{"compound": "LiCN", "space_group": "Pnma", "measured": "density 1.075 g/cm³ (298 K)", "method": "r2SCAN+rVV10", "density [g/cm³]": 1.18, "energy above competing phases [meV/atom]": 324, "cohesive energy [eV/atom]": 5.03}
{"compound": "Ti3V2N3", "space_group": "I4/mmm", "method": "r2SCAN", "density [g/cm³]": 5.66, "energy above competing phases [meV/atom]": 0, "cohesive energy [eV/atom]": 6.22, "states at Fermi level [per eV per atom]": 0.49}
{"compound": "ordered Cd0.5Zn0.5SnAs2", "space_group": "I-4", "method": "r2SCAN+rVV10", "density [g/cm³]": 5.61, "energy above competing phases [meV/atom]": 6, "cohesive energy [eV/atom]": 2.98}
{"compound": "Na4NpO5", "space_group": "I4/m", "method": "r2SCAN+U", "density [g/cm³]": 5.28, "energy above competing phases [meV/atom]": -56}
{"compound": "rock-salt holmium monotelluride", "method": "r2SCAN", "density [g/cm³]": 8.53, "energy above competing phases [meV/atom]": 41, "states at Fermi level [per eV per atom]": 0.54}
{"compound": "Ba7Sr8MgO16", "space_group": "C2/m", "system": "spin-restricted", "method": "r2SCAN0", "density [g/cm³]": 5.49}
{"compound": "Cu2IrO5", "space_group": "C2/c", "method": "r2SCAN", "density [g/cm³]": 8.02, "energy above competing phases [meV/atom]": 70, "cohesive energy [eV/atom]": 4.33, "states at Fermi level [per eV per atom]": 0.41}
{"compound": "MoGa2", "space_group": "Fddd", "method": "r2SCAN", "density [g/cm³]": 8.61, "energy above competing phases [meV/atom]": 84, "cohesive energy [eV/atom]": 3.87, "states at Fermi level [per eV per atom]": 0.41}